DFT results

AsGa, interstitial N atom, lowest-energy configuration for each charge state by DFT-HSE06 -> V_rel (q = -1, E_F = VBM) 10.6 Å3, relaxation volume (charge state -1, electron reservoir at the CBM) -8.3 Å3, minimum dE_f/dε over defect orientations for biaxial tensile strain in the (001) plane, q = -1, E_F at the VBM -113 meV/%, max. slope of formation energy vs. (001) biaxial tensile strain across orientational variants of the defect, q = -1, E_F = VBM 63 meV/%, minimum ∂E_form/∂ε over orientations, uniaxial tension along [110] with lateral relaxation, charge state -1, Fermi level at E_v -66 meV/%, max. dE_f/dε over orientations (uniaxial stress ∥ [110], tensile ε > 0, q = -1, E_F = E_VBM) 57 meV/%
hafnon (HfO₄Si), defect pair of an interstitial H atom and a La substitutional on Hf, lowest-energy configuration for each charge state by HSEsol (remark: not checked against measurements) -> relaxation volume of the defect with charge 0 18.4 Å3, strain derivative of the formation energy in charge state 0 under tensile biaxial strain in the (001) plane -415 meV/%, strain derivative of the defect formation energy for uniaxial stress along [100] (tensile strain positive), charge state 0, minimum over defect orientations -231 meV/%, strain derivative of the defect formation energy for uniaxial stress along [100] (tensile strain positive), charge state 0, maximum over defect orientations -161 meV/%
wurtzite GaN (P63mc), Cd on Ga's site next to Zn on Ga's site, in its lowest form at each charge by DFT-r2SCAN (remark: the pair may not be bound; not checked against measurements) -> V_rel (q = -2, E_F = VBM) 10.7 Å3, relaxation volume (charge state -2, electron reservoir at the CBM) -0.7 Å3, change in formation energy per unit tensile biaxial strain in the (001) plane for charge state -2 with the Fermi level at the valence band maximum -152 meV/%, minimum ∂E_form/∂ε over orientations, uniaxial tension along [100] with lateral relaxation, charge state -2, Fermi level at E_v -52 meV/%, max. dE_f/dε over orientations (uniaxial stress ∥ [100], tensile ε > 0, q = -2, E_F = E_VBM) -49 meV/%
rutile GeO₂, defect pair of a missing Ge atom and a Nb substitutional on Ge, lowest-energy state along the hop path by DFT-PBEsol (remark: a rival form or path lies close; not checked against measurements) -> V_rel (q = -3, E_F = VBM) 14.7 Å3, relaxation volume (charge state -3, electron reservoir at the CBM) -10.0 Å3
wurtzite AlN (P63mc), Be on Al's site next to Ti on Al's site, in its lowest form at each charge by DFT-r2SCAN (remark: not checked against measurements) -> relaxation volume of the defect with charge 0 -1.8 Å3, strain derivative of the formation energy in charge state 0 under tensile biaxial strain in the (001) plane 4 meV/%, strain derivative of the defect formation energy for uniaxial stress along [100] (tensile strain positive), charge state 0, minimum over defect orientations -3 meV/%, strain derivative of the defect formation energy for uniaxial stress along [100] (tensile strain positive), charge state 0, maximum over defect orientations 3 meV/%
wurtzite BeO (P63mc), interstitial Ag, in the lowest form on its migration path by DFT-HSE06 (remark: a rival form or path lies close; not checked against measurements) -> relaxation volume of the defect with charge 0 24.5 Å3
HfZrO4 (Pc), Al on Hf's site next to Ti on Hf's site, an ordered alloy, in its lowest form at each charge by DFT-HSE06 (remark: not checked against measurements) -> V_rel (q = -2, E_F = VBM) -0.3 Å3, relaxation volume (charge state -2, electron reservoir at the CBM) -3.8 Å3
N₂OSi₂ (Cmc2₁), defect pair of a P substitutional on Si and a F substitutional on O, lowest-energy configuration for each charge state by DFT-r2SCAN (remark: not checked against measurements) -> V_rel (q = +1, E_F = VBM) 3.1 Å3, relaxation volume (charge state +1, electron reservoir at the CBM) 13.7 Å3
Nb, Ti–vacancy pair, lowest-energy state along the hop path by DFT-PBEsol (remark: a rival form or path lies close; this method missed its lab check) -> V_rel -8.7 Å3
OZn, interstitial S atom, lowest-energy state along the hop path by DFT-r2SCAN (remark: a rival form or path lies close; not checked against measurements) -> relaxation volume of the defect with charge 0 17.5 Å3
α-Al2O3 (R-3c), Mg on Al's site next to Zn on Al's site, in its lowest form at each charge by DFT-HSE06 (remark: not checked against measurements) -> relaxation volume of the defect with charge 0 9.0 Å3
4H-CSi, defect pair of an interstitial N atom and an As substitutional on Si, lowest-energy configuration for each charge state by DFT-r2SCAN (remark: not checked against measurements) -> V_rel (q = +1, E_F = VBM) 13.6 Å3, relaxation volume (charge state +1, electron reservoir at the CBM) 13.9 Å3, change in formation energy per unit tensile biaxial strain in the (001) plane for charge state +1 with the Fermi level at the valence band maximum -416 meV/%, minimum ∂E_form/∂ε over orientations, uniaxial tension along [100] with lateral relaxation, charge state +1, Fermi level at E_v -224 meV/%, max. dE_f/dε over orientations (uniaxial stress ∥ [100], tensile ε > 0, q = +1, E_F = E_VBM) -52 meV/%
monoclinic HfO₂, defect pair of a Sr substitutional on Hf and an Al substitutional on Hf, lowest-energy configuration for each charge state by DD-r2SCAN (remark: not checked against measurements) -> V_rel (q = -3, E_F = VBM) 13.2 Å3, relaxation volume (charge state -3, electron reservoir at the CBM) 9.5 Å3, change in formation energy per unit tensile biaxial strain in the (001) plane for charge state -3 with the Fermi level at the valence band maximum -183 meV/%, strain sensitivity of the charged-state formation energy at the VBM, q = -3, uniaxial tensile stress along [100], signed per unit tensile strain -207 meV/%
MgO, defect pair of an interstitial H atom and a Ti substitutional on Mg, lowest-energy configuration for each charge state by DD-r2SCAN (remark: not checked against measurements) -> V_rel (q = +1, E_F = VBM) 5.4 Å3, relaxation volume (charge state +1, electron reservoir at the CBM) 15.8 Å3, change in formation energy per unit tensile biaxial strain in the (001) plane for charge state +1 with the Fermi level at the valence band maximum -85 meV/%, minimum ∂E_form/∂ε over orientations, uniaxial tension along [110] with lateral relaxation, charge state +1, Fermi level at E_v -58 meV/%, max. dE_f/dε over orientations (uniaxial stress ∥ [110], tensile ε > 0, q = +1, E_F = E_VBM) -22 meV/%
Al₃Zr (I4/mmm), defect pair of a missing Al atom and an interstitial O atom, Al(4e) vacancy, Strukturbericht D0_23 by DFT-r2SCAN -> point-defect relaxation volume from a 200-site supercell calculation 7.2 Å3, shortest defect–Al distance 1.78 Å, O–vacancy-centre distance 1.98 Å, Bader charge of the O defect atom -1.69 e
cubic O₃Sc₂, defect pair of a N substitutional on O and a Mg substitutional on Sc, lowest-energy configuration for each charge state by DFT-HSE06 (remark: not checked against measurements) -> V_rel (q = +3, E_F = VBM) 8.2 Å3, relaxation volume (charge state +3, electron reservoir at the CBM) 12.1 Å3
Si, defect pair of an interstitial H atom and S on a lattice site, lowest-energy configuration for each charge state by DFT-r2SCAN -> relaxation volume of the defect with charge 0 4.3 Å3, strain derivative of the formation energy in charge state 0 under tensile biaxial strain in the (001) plane -33 meV/%, strain derivative of the defect formation energy for uniaxial stress along [110] (tensile strain positive), charge state 0, minimum over defect orientations -22 meV/%, strain derivative of the defect formation energy for uniaxial stress along [110] (tensile strain positive), charge state 0, maximum over defect orientations -10 meV/%
monoclinic O₂Zr, defect pair of a C substitutional on O and an Al substitutional on Zr, lowest-energy configuration for each charge state by DFT-r2SCAN (remark: not checked against measurements) -> V_rel (q = +1, E_F = VBM) -0.6 Å3, relaxation volume (charge state +1, electron reservoir at the CBM) -0.4 Å3, change in formation energy per unit tensile biaxial strain in the (001) plane for charge state +1 with the Fermi level at the valence band maximum -82 meV/%, strain sensitivity of the charged-state formation energy at the VBM, q = +1, uniaxial tensile stress along [100], signed per unit tensile strain -75 meV/%
cassiterite (O₂Sn), defect pair of a Sb substitutional on Sn and a Ga substitutional on Sn, lowest-energy configuration for each charge state by DD-r2SCAN (remark: not checked against measurements) -> relaxation volume of the defect with charge 0 -7.3 Å3, strain derivative of the formation energy in charge state 0 under tensile biaxial strain in the (001) plane 97 meV/%, formation energy change per unit tensile strain under [100] uniaxial stress, defect charge 0 19 meV/%
InP, antisite In on the P sublattice, lowest-energy configuration for each charge state by DD-r2SCAN (remark: the spin is unsure) -> relaxation volume of the defect with charge 0 18.6 Å3, minimum dE_f/dε over defect orientations for biaxial tensile strain in the (001) plane, charge state 0 -100 meV/%, biaxial strain coefficient of the defect formation energy ((001) plane, tensile positive), highest value over all orientations, charge state 0 -63 meV/%, strain derivative of the defect formation energy for uniaxial stress along [110] (tensile strain positive), charge state 0, minimum over defect orientations -80 meV/%, strain derivative of the defect formation energy for uniaxial stress along [110] (tensile strain positive), charge state 0, maximum over defect orientations -19 meV/%
SeZn, defect pair of a missing Se atom and a Li substitutional on Zn, lowest-energy configuration for each charge state by DD-r2SCAN (remark: not checked against measurements) -> V_rel (q = -1, E_F = VBM) -18.7 Å3, relaxation volume (charge state -1, electron reservoir at the CBM) -29.9 Å3, minimum dE_f/dε over defect orientations for biaxial tensile strain in the (001) plane, q = -1, E_F at the VBM 47 meV/%, max. slope of formation energy vs. (001) biaxial tensile strain across orientational variants of the defect, q = -1, E_F = VBM 100 meV/%, minimum ∂E_form/∂ε over orientations, uniaxial tension along [110] with lateral relaxation, charge state -1, Fermi level at E_v 19 meV/%, max. dE_f/dε over orientations (uniaxial stress ∥ [110], tensile ε > 0, q = -1, E_F = E_VBM) 82 meV/%
Cu (Fm-3m), interstitial Br atom, secondary low-energy Br kick-out site at Cu, 9-fold Cu coordination, off-site Cu relaxation, 0.53 Å from nearest ideal Cu site by DFT-r2SCAN (remark: rough, from a coarse k-mesh) -> V_rel 34.5 Å3
Ge, defect pair of S on a lattice site and C on a lattice site, lowest-energy configuration for each charge state by DD-r2SCAN -> V_rel (q = +1, E_F = VBM) -16.1 Å3, relaxation volume (charge state +1, electron reservoir at the CBM) -8.4 Å3, change in formation energy per unit tensile biaxial strain in the (001) plane for charge state +1 with the Fermi level at the valence band maximum 97 meV/%, minimum ∂E_form/∂ε over orientations, uniaxial tension along [110] with lateral relaxation, charge state +1, Fermi level at E_v -16 meV/%, max. dE_f/dε over orientations (uniaxial stress ∥ [110], tensile ε > 0, q = +1, E_F = E_VBM) 110 meV/%
GaSb, Co substitutional on Ga, lowest-energy configuration for each charge state by DD-r2SCAN (remark: not checked against measurements) -> V_rel (q = -1, E_F = VBM) -6.0 Å3, relaxation volume (charge state -1, electron reservoir at the CBM) -29.3 Å3, change in formation energy per unit tensile biaxial strain in the (001) plane for charge state -1 with the Fermi level at the valence band maximum 24 meV/%, strain sensitivity of the charged-state formation energy at the VBM, q = -1, uniaxial tensile stress along [110], signed per unit tensile strain 12 meV/%